Zr3Ni6Be2 (space group Im-3m) / a learned potential, on a structure that the potential relaxed and DFT didn't / volume by a learned potential, on a structure that it relaxed and DFT didn't 13.06 Å³ per atom / formation energy by a learned potential, on a structure that it relaxed and DFT didn't -0.448 eV per atom / energy above rivals by a learned potential, on a structure that it relaxed and DFT didn't 6 meV per atom
KMoO₃ (space group Cmmm, orthorhombic) / r2SCAN (remark: the magnetic order is undecided) / largest atomic moment 0.36 μB / magnetisation 0.00 T / size of the spin polarisation at Fermi level 0.00 % / lead of parallel spins over the best other order -2 meV per magnetic atom
ordered In₁.₅Al₀.₅O₃ (space group Pna2₁, orthorhombic) / HSE06 / calculated band gap 3.2 eV
Na₂CuSb (space group Cmcm, orthorhombic) / HSE06 / calculated least direct gap 1.26 eV
MgZnAlO₂(BO₃) (space group Pbam, orthorhombic) / r2SCAN / formation energy -2.7 eV/atom
Ba₃Hf₂Nb₂O₁₂ (space group Pn3̄m, cubic) / HSE06 / calculated band gap 4.0 eV
CrRe3C2 (space group P-6m2), no spin / r2SCAN / volume 11 Å³/atom
B₂SO₆ (010) surface (space group Cc, monoclinic) / r2SCAN+rVV10 / ionization energy 8.6 eV
Nd₁₅Al₁₆O₄₈ (space group R32, rhombohedral) / r2SCAN / volume 11 Å³/atom
MgNi (space group Cmcm, orthorhombic) / r2SCAN (remark: the magnetic order is undecided) / net magnetic moment 0.0 μB/atom
Pd4SnSb3 (space group Imm2), (011) surface / r2SCAN / surface energy 0.9 J/m2
CuTi₈Sn₇F₄₈ (space group P4/m, tetragonal) / HSE06 / calculated band gap with spin-orbit coupling 1.53 eV
CsHf₂N₃ (space group P3̄m1, trigonal), neutral Va_N / r2SCAN / change of the net moment by a vacancy 0.00 μB
kyanite (Al₂SiO₅) / r2SCAN / density 3.67 g/cm³ / energy above competing phases -6 meV/atom / cohesive energy 6.45 eV/atom; vs measured: density 3.68 g/cm³ (kyanite, mean specific gravity of gem material)
Mg2CdS3 (space group Cmc21), (110) surface / r2SCAN+rVV10 / surface energy 0.7 J/m2
Cs2NaY4CuTa8O28 (space group C2) / HSE06 / formation energy -3.0 eV/atom
TaRuSb (110) surface (space group F4̄3m, cubic) / RPBE / adsorption energy of H by RPBE -0.56 eV
aluminum orthoarsenate (space group P2₁/c, monoclinic) / r2SCAN+rVV10 / bulk modulus 240 GPa; vs measured: AlAsO4 (trigonal, P3121): bulk modulus 36 GPa
In₃P₆N₁₃ (0001) surface (space group R3m, rhombohedral) / r2SCAN (remark: may be polar) / surface energy 1.9 J/m2
Na2LiTlP2O7 (space group C2221) / r2SCAN+rVV10 / formation energy -2.3 eV/atom
Rb₂CdSn₂S₄ (space group Iba2, orthorhombic) / HSE06 / calculated band gap 1.8 eV
tricopper germanide (space group I4/mmm, tetragonal) / r2SCAN / volume 12 Å³/atom
KCu₆O₈ (space group P4₂/nmc, tetragonal) / r2SCAN (remark: the magnetic order is undecided) / largest atomic moment 0.42 μB / magnetisation 0.00 T / size of the spin polarisation at Fermi level 0.00 % / lead of parallel spins over the best other order -1 meV per magnetic atom
ordered W₀.₅Mo₀.₅O₃ (space group P2₁, monoclinic) / r2SCAN+U / volume 13 Å³/atom